Simulation summary

According to PBEsol, ScAgCuIn (space group F-43m) has a density of states within about 0.2 eV of the Fermi level of 0.381 states/eV per atom, a mean Fermi velocity of 5.987 10⁵ m/s, a shear modulus (Hill average) of 36.41 GPa, a Young's modulus (Hill average) of 97.92 GPa, an elastic constant C11 of 124.2 GPa and an elastic constant C12 of 95.45 GPa.

According to PBEsol, a neutral Nb antisite on the Ti site (site 3 of 3) in Ti₃NbAl₂C₂ (space group #156) (supercell size: 32 atoms, reference: pure elements) has a formation energy of 0.11 eV.

At the r2SCAN level, a Na atom occupying a Ti lattice site in Ti₂Ag (space group #139) (sublattice concentration 1/18) shows a density of states within about 0.4 eV of the Fermi level of 0.693 states/eV per atom.

According to PBEsol, the (010) surface of Sr3Cu2O5 (space group Immm) (5.9 Å film) has a surface energy of 1.06 J/m².